First-principles data

HSE run on monoclinic RuCrNdSrO6 [P21] finished: mean AM spin splitting at the HSE06 level = 0.024 eV
HSE run on tetragonal VOsO4 [I41md] finished: mean AM spin splitting at the HSE06 level = 0.102 eV
a test of r²SCAN+U's magnetic order (no splitting calculated) run on triclinic Mo2Cu3O9 [P-1] (remark: not an altermagnet) finished: mean AM spin splitting at the HSE06 level = 0.000 eV
HSE run on monoclinic cupric oxide [P21/c] finished: mean AM spin splitting at the HSE06 level = 0.022 eV
a test of r²SCAN+U's magnetic order (no splitting calculated) run on tetragonal Cu2Ag2O3 [I41/amd] (remark: not an altermagnet) finished: mean AM spin splitting at the HSE06 level = 0.000 eV
a test of r²SCAN+U's magnetic order (no splitting calculated) run on orthorhombic MoCu2O5 [Cmce] (remark: not an altermagnet) finished: mean AM spin splitting at the HSE06 level = 0.000 eV
a test of r²SCAN's magnetic order (no splitting calculated) run on monoclinic RuBiO4 [P2/c] (remark: not an altermagnet) finished: mean AM spin splitting at the HSE06 level = 0.000 eV
a test of r²SCAN's magnetic order (no splitting calculated) run on cubic Cr4GaNaS8 [F-43m] finished: mean AM spin splitting at the HSE06 level = 0.000 eV
HSE run on orthorhombic MoVCuI6 [Fdd2] finished: mean AM spin splitting at the HSE06 level = 0.030 eV
a test of r²SCAN+U's magnetic order (no splitting calculated) run on K2MnO4 [Pnma] finished: mean AM spin splitting at the HSE06 level = 0.000 eV
HSE run on monoclinic MoMnKO4F [C2/c] finished: mean AM spin splitting at the HSE06 level = 0.068 eV
HSE run on tetragonal LiNi2O5P [I41md] finished: mean AM spin splitting at the HSE06 level = 0.097 eV
a test of r²SCAN's magnetic order (no splitting calculated) run on rhombohedral manganese orthosilicate [R-3] (remark: not an altermagnet) finished: mean AM spin splitting at the HSE06 level = 0.000 eV
a study of an altermagnet's splitting in HSE06 (with r²SCAN+U's k-mesh correction) run on NiAs-type manganese(II) oxide [P63/mmc] (remark: from a coarse k-mesh) finished: mean AM spin splitting at the HSE06 level = 0.103 eV
a test of r²SCAN+U's magnetic order (no splitting calculated) run on monoclinic PtCu2O4 [C2/m] (remark: not an altermagnet, but too close in energy to one to be ranked) finished: mean AM spin splitting at the HSE06 level = 0.000 eV
HSE run on tetragonal MoMn2O5 [I41/amd] finished: mean AM spin splitting at the HSE06 level = 0.045 eV
HSE run on orthorhombic lanthanum titanium trioxide finished: mean AM spin splitting at the HSE06 level = 0.011 eV
a test of r²SCAN+U's magnetic order (no splitting calculated) run on columbite-type nickel metavanadate [Pbcn] finished: mean AM spin splitting at the HSE06 level = 0.000 eV
HSE run on InV3O8 [C2] finished: mean AM spin splitting at the HSE06 level = 0.044 eV
a test of r²SCAN's magnetic order (no splitting calculated) run on PbCu2O4 [I41/a] finished: mean AM spin splitting at the HSE06 level = 0.000 eV
a test of r²SCAN's magnetic order (no splitting calculated) run on orthorhombic CrNdS3 [Pnma] finished: mean AM spin splitting at the HSE06 level = 0.000 eV
HSE run on tetragonal ScMn2Ba4SbO10F [I41md] finished: mean AM spin splitting at the HSE06 level = 0.318 eV
a test of r²SCAN+U's magnetic order (no splitting calculated) run on monoclinic Cu12Mo3O36S5 [Pm] (remark: not an altermagnet) finished: mean AM spin splitting at the HSE06 level = 0.000 eV
a test of r²SCAN's magnetic order (no splitting calculated) run on infinite-layer CuCaO2 finished: mean AM spin splitting at the HSE06 level = 0.000 eV